Calculated properties

We ran PET-MAD-S 1.6 (machine-learned potential) on InBaTe$_{2}$F in P4/mmm, No. 123 and found that its single-crystal elastic constant C44 is 21.04 GPa, its Poisson's ratio ν$_{H}$ in the Hill approximation is 0.269, its isotropic aggregate V$_{P}$ is 3.763 km s⁻¹, its polycrystalline transverse sound velocity is 2.117 km s⁻¹ and its θ$_{D}$^el is 226.2 K. When Ni$_{2}$CoIrSc$_{4}$ in R-3m, No. 166 is calculated with MACE-MPA-0 (machine-learned potential), the single-crystal elastic constant C44 is 53.91 GPa, the Poisson's ratio ν$_{H}$ in the Hill approximation is 0.322, the isotropic aggregate V$_{P}$ is 5.242 km s⁻¹, the polycrystalline transverse sound velocity is 2.684 km s⁻¹ and the θ$_{D}$^el is 355.0 K. When PbTe in P6$_{3}$/mmc, No. 194 (NiAs-type before relaxation) is calculated with r²SCAN, the single-crystal elastic constant C44 is 35.46 GPa, the Poisson's ratio ν$_{H}$ in the Hill approximation is 0.278, the isotropic aggregate V$_{P}$ is 2.990 km s⁻¹, the polycrystalline transverse sound velocity is 1.660 km s⁻¹ and the θ$_{D}$^el is 167.5 K. When PbTe (cubic, Fm-3m) is measured, the Poisson's ratio is 0.27 (polycrystal, 293 K, isotropic average from single-crystal data) and the Debye temperature is 125 K (single crystal). When PbTe (rock-salt, Fm-3m) is measured, the longitudinal speed of sound is 2910 m/s (ultrasonic) and the transverse speed of sound is 1610 m/s (ultrasonic). When Zn$_{5}$HgS$_{5}$Se in P3m1, No. 156 is calculated with PET-OMAD-S (machine-learned potential), the single-crystal elastic constant C44 is 24.20 GPa, the Poisson's ratio ν$_{H}$ in the Hill approximation is 0.321, the isotropic aggregate V$_{P}$ is 4.580 km s⁻¹, the polycrystalline transverse sound velocity is 2.350 km s⁻¹ and the θ$_{D}$^el is 285.6 K.